ωB97X-D3(BJ) run on reactant complex of the gas-phase ligand exchange WH2Cp2 + AlCl3 → WHCp2Cl + AlHCl2, spin multiplicity 1 finished: W–H distance (bond broken in the reaction) = 1.72 angstrom, Mayer bond order of the W–H bond broken in the reaction = 0.69, Al–Cl distance (bond broken in the reaction) = 2.17 angstrom, Mayer bond order of the Al–Cl bond broken in the reaction = 1.01, W–Cl distance (bond formed in the reaction) = 3.89 angstrom, W-Cl MBO (bond formed on reaction) = 0.00
ωB97X-D3(BJ) run on gaseous WH4⁺, doublet, cation of: tungsten tetrahydride finished: r(W-H) (center to ligand) = 1.674 angstrom, min ∠H-W-H = 107 deg, maximum H-W-H angle = 111 deg